First-principles data

According to DFT (r2SCAN), ordered W$_{0.5}$Mo$_{0.5}$Si$_2$ (space group C2/m) has a compression modulus of 227 GPa.

At the DFT (r2SCAN) level, the Sc-Mn compound ScMn$_2$ (space group Cmcm) shows a compression modulus of 66 GPa.

According to DFT (r2SCAN), CaNiPN (space group P4/nmm) has a compression modulus of 131 GPa.

According to DFT (r2SCAN), the Mo-Rh-Cu compound MoRh$_2$Cu (space group Pmmn) has a compression modulus of 260 GPa.

According to DFT (r2SCAN), NiRu$_3$As$_6$P$_2$ (space group P2/m) has a compression modulus of 157 GPa.

At the r2SCAN+U level, silver nickel fluoride (Ag$_2$Ni$_2$F$_7$) (space group Fd$\bar{3}$m) shows a compression modulus of 104 GPa.

At the DFT (r2SCAN) level, RaGe$_6$N$_8$ (space group Imm2) shows a compression modulus of 134 GPa.

At the DFT (r2SCAN) level, strontium nitride (SrN) (space group C2/m) shows a compression modulus of 43 GPa.